DFT results

At the rSCAN level, AlFeO3 in R-3c (remark: doubtful: it includes the strain energy of another functional's geometry) shows a ΔEf of -2.22 eV atom⁻¹.
According to rev-vdW-DF2, V2MoTe6 in P-6m2 has a ΔEf of -0.27 eV atom⁻¹.
According to DD-RSH-CAM, AgKC2N2 in #166 (-3% uniaxial strain along [1-100], other dimensions held) has a computed Eg of 6.96 eV.
At the EAM (force field) level, Ti4Cu2Co in #166 (remark: doubtful: it relaxed to a cell whose proportions differ from the given one's by over 8%) shows a bulk modulus K of 106 GPa.
At the r²SCAN+D4 level, Ga3PAs2 in #71 (on the lattice of In3PAs2) shows a D(E) averaged from about 0.2 eV below to about 0.2 eV above EF of 0.601 states/eV per atom.
At the DFT (PBEsol) level, Sb2O2Se in Immm (at 1 GPa) shows a V/N of 20.3 A^3/atom.
According to HSE06 hybrid DFT, Ba4PbBr10 in I4/m has a computed direct gap Eg,dir of 4.811 eV.
According to SevenNet-l3i5 (machine-learned potential), Ga4Ba3Si2 in #12 has a minimum optical phonon frequency ω_min at the Γ point (imaginary modes negative) of 38.20 cm-1.
According to DFT (PBEsol), MgZn3O4 in Pm (-1.5% uniaxial strain along [001]) (remark: doubtful) has an εs of 8.6.
At the HSE06+D3(BJ) level, vanadium(III) bromide (VBr3) in #12 (remark: doubtful: it includes the strain energy of another functional's geometry) shows a ΔEf of -1.45 eV atom⁻¹. When VBr3 (R-3) is measured, the formation enthalpy is -433.5 kJ/mol, or -1.123 eV/atom (298 K).
According to SevenNet-l3i5 (machine-learned potential), CuCa2F8 in #12 (+3% biaxial strain in the (010) plane) has a V/N of 14.1 A^3/atom.
According to DFT (PBEsol), Ti3TaC2N2 in R-3m (+2.25% biaxial strain in the (10-10) plane) has a lattice parameter a of 3.029 Å, a length of lattice vector c of 30.36 Å, a ρ_calc of 7.646 g/cm^3, a mean nearest-neighbor separation of 2.138 Å, a minimum distance from Ta to its nearest neighbors of 2.196 Å and a maximum distance from Ta to its first-shell neighbors of 2.218 Å.